At the r²SCAN on HSE06 geometries level, rhodium replacing zinc in ZnO (charge +2, spin 1/2, about Cs symmetry, nucleus: Zn with 4 O at 1.92 to 2.09 Å, 3.0 Å from the atom with the most spin, mean of 2 alike) shows a quadrupole coupling eQVzz/h of ⁶⁷Zn of 30.7 MHz and a net spin on the atom (in its Voronoi cell) of -0.001 electrons.
According to DD-PBE0 on HSE06 geometries, an interstitial hydrogen atom next to zinc replacing aluminum in sapphire (Al2O3) (charge -1, spin 1/2, about C3 symmetry, nucleus: Zn with 1 H at 1.77 Å and 6 O at 1.99 to 2.15 Å, part of the defect, 1.77 Å from the atom with the most spin) (remark: this charge is never the stable one) has a quadrupole coupling eQVzz/h of ⁶⁷Zn of 3.13 MHz and a net spin on the atom (in its Voronoi cell) of 0.025 electrons.
According to DD-PBE0 on HSE06 geometries, W on In's site next to a vacancy of In in InGaZnO4 (P2/m) (Ga and Zn ordered in rows, charge -1, spin 1/2, on the In site with 6 O at a mean 2.19 Å and the In site with 6 O at a mean 2.19 Å, about C1 symmetry, nucleus: Zn with 4 O at 1.96 to 2.03 Å, 3.58 Å from the atom with the most spin) (remark: sensitive to the k-mesh) has a quadrupole coupling eQVzz/h of ⁶⁷Zn of 8.56 MHz and a net spin on the atom (in its Voronoi cell) of 0.002 electrons.